germanium monovacancy near the interface of SiO₂ with the (001) face of germanium, 0.8 Å into the Ge from interface 1, at a site bonded to 2 Ge + 2 O / HSE06 (remark: one site in one model; one charge is only metastable; includes a wider rearrangement of the stack; not converged with the cell's size; this method missed its lab check) / E(+1/0) − E_V, with E_V of Ge: -0.28 eV / (+1/0) charge transition level below the CBM of Ge: 0.95 eV / thermodynamic transition level ε(+1/0) relative to the valence band maximum of amorphous SiO₂: 3.10 eV / E_C − E_t (+1/0, a-SiO₂): 4.37 eV
interstitial H in the Al₂O₃/Ge(001) interface region, 0.0 Å on the a-Al₂O₃ side of interface 2, the lower (001) face of Ge, +1 state bonded to 1 O, -1 state bonded to 1 Ge / HSE06 (remark: one site in one model; one charge is only metastable; its depth differs with its charge; this method missed its lab check) / E(+1/-1) − E_V, with E_V of Ge: 0.82 eV / (+1/-1) charge transition level below the CBM of Ge: -0.15 eV / thermodynamic transition level ε(+1/-1) relative to the valence band maximum of amorphous Al₂O₃: 3.07 eV / E_C − E_t (+1/-1, a-Al₂O₃): 2.37 eV
interstitial H near the interface of HfO2 on Ge(001), 7.0 Å into the Ge from interface 1, the upper (001) face of Ge against HfO2, bonded to 2 Ge at charge +1, bonded to 1 Ge at charge -1 / r2SCAN (remark: one site in one model; a metastable level in HSE06; the same calculation in HSE06 missed its lab check) / E(0/-1) − E_V, with E_V of Ge: 0.07 eV